Simulation summary

Ga3PSb2 (space group Imm2), (100) surface, 8.3 Å film
functional: GGA-PBEsol
calculated minimum direct band gap: 0.874 eV

ordered HfTe₁.₅S₁.₅, ultrathin sheet, under +1% of biaxial strain in its plane
functional: GGA-PBEsol
unit-cell parameter a: 3.713 Å
cell length b: 5.962 Å
geometric thickness (center to center of the outermost atoms): 6.391 Å

orthorhombic ordered LaAl₁.₅In₀.₅ (space group Pmm2), mercury dopant on an aluminum site (next to 3 Al), 1 in 12
functional: GGA-PBEsol
unit-cell parameter a: 3.816 Å
cell length b: 4.710 Å
length of lattice vector c: 8.172 Å
average distance from the dopant site to its 3 nearest neighbors: 2.709 Å
volume change per atom: 0.655 %

hexagonal ZrSi (space group P6₃/mmc)
functional: r²SCAN
Fermi velocity averaged over the Fermi surface: 4.868 10⁵ m/s

orthorhombic HfTa₂NbC₄ (space group Cmmm), neutral missing hafnium atom, 32-atom cell
functional: GGA-PBE
N(E) within ~0.4 eV of E_F: 0.282 states/eV per atom

rosiaite-type CaSb₂O₆
functional: HSE06@PBE
calculated minimum direct band gap: 4.855 eV

monoclinic BiInS₃(010) surface (space group P2₁/m), 7.7 Å film
functional: optB88-vdW
ionization energy: 5.74 eV

rocksalt ScP(001) surface, 15.8 Å film
functional: vdW-DF-cx
work function: 4.43 eV

orthorhombic CoNiSi₂(110) surface (space group Pmm2), 4.3 Å film
functional: r²SCAN
N(E) within ~0.2 eV of E_F: 0.485 states/eV per atom
spin polarization near the Fermi level: -29.91 %
largest single-site spin moment (m_max): 0.971 μ_B

BiSbS3 (space group R3m), sheet, 2 layers
functional: LDA
remark: doubtful
ionization energy: 6.01 eV

B1 ZnO, chromium dopant on a zinc site, 1 in 16
functional: PBE+U
remark: doubtful: the moment doesn't fit the electron count, so bands are partly filled on this k-mesh
net spin magnetization integrated over the cell: 3.037 μ_B
largest single-site spin moment (m_max): 2.772 μ_B

rhombohedral Ti₃NbCN₃ (space group R3m), manganese dopant on a titanium site (site 1 of 3), 1 in 12
functional: GGA-PBEsol
remark: doubtful
net spin magnetization integrated over the cell: 3.541 μ_B
largest single-site spin moment (m_max): 3.103 μ_B

orthorhombic TiMoCu₂(100) surface (space group Pmn2₁), 8.8 Å film
functional: GGA-PBE
work function: 4.51 eV

tetragonal HfNi₂Si₂ (space group I4/mmm)
functional: GGA-PBE
N(E) within ~0.2 eV of E_F: 0.530 states/eV per atom

rhombohedral GeCrTe₃ (space group R3̄)
functional: r²SCAN
calculated E_g: 0.23 eV
experimental value: band gap 0.6 eV (indirect, approximate)

tetragonal MgIn(110) surface (space group P4/mmm), 13.9 Å film
functional: PW91
N(E) within ~0.2 eV of E_F: 0.486 states/eV per atom